* Sr4NiSb3O12 (Im-3m): r²SCAN+U unscreened Drude plasma energy 2.42 eV, energy of the lowest-lying plasmon 1.14 eV, threshold photon energy ħω_ib for interband absorption 0.44 eV, width Δ(ħω) of the transparency band above the plasmon 0.42 eV, total solar absorptance of an opaque surface 81 %, fraction of daylight transmitted by a 10-nm-thick film 91 %
* NiPd₁₄Zn (Amm2, orthorhombic): r²SCAN absolute value of the nuclear quadrupole coupling constant of zinc 5.13 MHz, highest-frequency Zn NQR line 1.48 MHz
* Pd₅Pt₂Ag₂ (P1̄, triclinic): r²SCAN bulk modulus 180 GPa
* Ag₃InF₆ (R3̄c, rhombohedral): r²SCAN average Ag Bader charge 0.79 e, average In Bader charge 2.17 e, average F Bader charge -0.76 e
* C2H5Cl (P21/c): HSE computed bandgap 7.2 eV
* C₂H₉N₅O₇ (P1̄, triclinic): r²SCAN with spin–orbit coupling spin splitting of the valence band 0.00 meV, valence-band linear Rashba/Dresselhaus spin-splitting coefficient 0.00 eV Å, conduction-band spin splitting Δ_c 0.00 meV, spin-splitting coefficient α for conduction electrons 0.00 eV Å
* Ca₄In₃Sn (P4/mmm, tetragonal): r²SCAN 5s orbital population per In atom (occupied states) 1.6, occupied In 5s band centre relative to E_F -5.33 eV, 5p orbital population per In atom (occupied states) 2.7, occupied In 5p band centre relative to E_F -1.65 eV, 5s orbital population per Sn atom (occupied states) 1.7, occupied Sn 5s band centre relative to E_F -7.31 eV
* La₂Cu₁₅Ag₂ (R3̄m, rhombohedral): r²SCAN shortest Cu–Cu bond length 2.49 Å, shortest Ag–Ag bond length 2.61 Å, nearest-neighbour bond length d(La–Cu) 3.09 Å
* SnAs₂O₄ (P2₁/c, monoclinic), tin-119 Mössbauer spectra: r²SCAN Sn Mössbauer shift δ (w.r.t. CaSnO₃ or SnO₂) 3.44 mm/s, nuclear quadrupole splitting of Sn 1.93 mm/s, principal EFG component V_zz at the Sn site -22.9 ×10²¹ V/m², electric field gradient asymmetry η at the tin nucleus 0.29
* BaAuSb (P-6m2): r²SCAN+rVV10 nearest-neighbour bond length d(Au–Sb) 2.74 Å, nearest-neighbour bond length d(Ba–Au) 3.62 Å
* KCuP₂Se₅ (P2₁/c, monoclinic): r²SCAN+rVV10 nearest-neighbour bond length d(P–Se) 2.14 Å, nearest-neighbour bond length d(Cu–Se) 2.37 Å, nearest-neighbour bond length d(K–Se) 3.38 Å
* Pd₃PtAu₄ (I4/mmm, tetragonal): r²SCAN mean interband ε″ (800–2500 nm) 28
* antimony thiophosphate (P2₁/m, monoclinic): r²SCAN+rVV10 shifted to the HSE06 gap refractive index in the long-wavelength limit 2.80, high-frequency relative permittivity 7.86, refractive index at a wavelength of 589 nm 3.40, long-wavelength refractive-index anisotropy 0.742, birefringence at 589 nm 1.655, absorption threshold for vertical transitions at α = 1 μm⁻¹ 2.23 eV
* K2Li2CdF6 (C2/m): r²SCAN hole effective mass along [010] 2.5 m₀, c-axis hole mass m_h,c 3.3 m₀
* CdTlSb (Pnma): r²SCAN+rVV10 shear modulus 12.6 GPa, Young's modulus of elasticity 34.3 GPa, transverse contraction ratio 0.36, crystal density 8.46 g/cm^3, bulk modulus B 40.7 GPa, A_U 4.0
* Mg₂Rh₂Zn₃ (C2/m, monoclinic): r²SCAN average QTAIM atomic volume of Mg 5.8 Å³, average QTAIM atomic volume of Rh 24.3 Å³, average QTAIM atomic volume of Zn 14.2 Å³
* trisodium arsenide (Fm3̄m, cubic): r²SCAN E_above_hull 43 meV atom⁻¹, crystal binding energy relative to isolated atoms 2.03 eV/atom, crystal density 2.70 g/cm^3; vs experimental value: Na3As (P63/mmc): density 2.37 g/cm³ (X-ray density)
* Sc₃IrAu₂ (P4/mmm, tetragonal): r²SCAN nearest-neighbour bond length d(Sc–Ir) 2.81 Å, nearest-neighbour bond length d(Sc–Au) 2.91 Å
* Pd₂CuAl₃ (P3̄m1, trigonal): r²SCAN average Pd Bader charge -2.14 e, average Cu Bader charge -0.94 e, average Al Bader charge 1.74 e
* RbSnSb (R3m, rhombohedral): r²SCAN+rVV10 shifted to the HSE06 gap n_⊥c (λ = 589 nm) 4.43, index of refraction along c at a wavelength of 589 nm 3.07
* Ti5MoPt4 (P4/mmm): r²SCAN total magnetic moment per atom 0.0 μ_B/atom
* LaCrIrO₆ (P3̄1c, trigonal): r²SCAN+U largest sphere-integrated spin magnetic moment 2.22 μ_B
* aluminium trifluoride (Im3̄, cubic): r²SCAN average electron effective mass 0.56 m₀
* MgZr₆In (P4/mmm, tetragonal): r²SCAN abs. cross section per particle volume (small sphere in water, 400–700 nm) 15 μm²/μm³, abs. cross section per particle volume (small sphere in water, 700–1350 nm) 4.3 μm²/μm³